r2SCAN meta-GGA gives Pd2Sn3 in P-3m1, #164 (remark: without LO-TO splitting) a highest Γ-point phonon frequency of 146 cm⁻¹.